We ran r2SCAN on tetragonal FeRh₈ (space group I4/mmm) and found that its net magnetic moment is 0.2 μB/atom. When NbMnIr2 (space group P4/mmm) is calculated with r2SCAN, the net magnetic moment is 0.0 μB/atom. We ran r2SCAN on monoclinic TlCu₂O₄ (space group C2/c) and found that its net magnetic moment is 0.0 μB/atom. When trigonal Tl₃CdNp₂O₉ (space group P3̄m1) is calculated with r2SCAN, the net magnetic moment is 0.1 μB/atom. When tetragonal Y₅RuIn₄ (space group P4/mmm) is calculated with r2SCAN, the net magnetic moment is 0.0 μB/atom. We ran r2SCAN on FeAt3O9 (space group P63) and found that its net magnetic moment is 0.0 μB/atom. We ran r2SCAN on tetragonal ScCoAsH (space group P4/nmm) and found that its net magnetic moment is 0.2 μB/atom. When K3CrF6 (space group Fm-3m) is calculated with r2SCAN+U, the net magnetic moment is 0.3 μB/atom. We ran r2SCAN+U on Ac2CuNiO6 (space group Fm-3m) and found that its net magnetic moment is 0.1 μB/atom. When trigonal KTlPuBr₆ (space group P3̄1c) is calculated with r2SCAN+U, the net magnetic moment is 0.4 μB/atom. When Li3PaV2Te6 (space group C2/m) is calculated with r2SCAN+rVV10, the net magnetic moment is 0.0 μB/atom. We ran r2SCAN+rVV10 on monoclinic MnPtTe₄ (space group C2/m) and found that its net magnetic moment is 0.0 μB/atom. When ZnVP2O7 (space group P-1) is calculated with r2SCAN+U, the net magnetic moment is 0.3 μB/atom. When K2NiNp3O12 (space group P-1) is calculated with r2SCAN+U, the net magnetic moment is 0.2 μB/atom. When Cr2IrN (space group R3m) is calculated with r2SCAN, the net magnetic moment is 0.0 μB/atom. We ran r2SCAN on CrRhP (space group Pnma) and found that its net magnetic moment is 0.0 μB/atom.